DFT results

S solute at the (11-21)[1-100] STGB in hcp Ru, solute coverage 1.19 atoms/nm² by r2SCAN (remark: this method missed its lab check) => minimum segregation energy over all sites, relative to the most stable bulk Ru site (negative if bound) -1.40 eV